First-principles data

With a calculation of effective masses (r2SCAN on HSE06's structure, without spin-orbit coupling), we obtain for monoclinic Ga2 Ge1 S2 Si1 (space group P2_1/m) (remark: or more) a maximum eigenvalue of the hole effective-mass tensor of 50 m0.

With r2SCAN, we obtain for rhombohedral Ba1 O3 Pb2 (space group R-3m) a maximum eigenvalue of the hole effective-mass tensor of 1.20 m0, a VB1–VB2 splitting at the VBM of 0.77 eV, a minimum interband spacing to the next-higher band over near-edge electron states of 0.00 eV, a smallest separation ΔE_min to the next band for near-edge hole states of 0.69 eV, an energy separation between the CBM and the opposite-spin conduction band edge of 0.00 eV and an energy separation between the VBM and the opposite-spin valence band edge of 0.00 eV.